We ran PET-MAD-S 1.6 (machine-learned potential) on B1 AlAs and found that its formation enthalpy is -0.3 eV/atom. Experiment gives AlAs (cubic, F-43m) a formation enthalpy of -116.3 kJ/mol, or -0.6027 eV/atom (298 K).
We ran LDA on CdP2 in Pna2_1, no. 33 (remark: doubtful: it includes the strain energy of another functional's geometry) and found that its formation enthalpy is -0.1 eV/atom.
We ran r2SCAN+D4 on InLuRb2I6 in Fm-3m, no. 225 and found that its formation enthalpy is -1.6 eV/atom.
We ran r2SCAN+D3(BJ) on ScLaLi2Te4 in P2/m, no. 10 (remark: doubtful: it includes the strain energy of another functional's geometry) and found that its formation enthalpy is -1.5 eV/atom.
We ran AM05 on MoNi2 in P6/mmm and found that its formation enthalpy is -0.1 eV/atom.
We ran PBEsol on InGa2AlSb2As2 in Amm2 and found that its formation enthalpy is -0.2 eV/atom.
We ran RPA@r2SCAN on AlHg2CuSe4 in I-4, no. 82 and found that its formation enthalpy is -0.5 eV/atom.
When BeCd4SeTe4 in I-4m2, no. 119 is calculated with r2SCAN+rVV10+SOC, the formation enthalpy is -0.5 eV/atom.
When NiNb2Si2 in Immm, no. 71 is calculated with MACE-MPA-0 (machine-learned potential), the formation enthalpy is -0.7 eV/atom.
When auricupride (Cu3Au) is calculated with PBEsol, the formation enthalpy is 0.0 eV/atom. In experiments on Cu3Au (Pm-3m), the formation enthalpy is -26.8 kJ/mol (L12).
When YSbO4 in P2_1/c, no. 14 is calculated with MACE-MPA-0 (machine-learned potential), the formation enthalpy is -2.5 eV/atom.
We ran LDA on RbCsZnO2 in I4mm and found that its formation enthalpy is -1.4 eV/atom.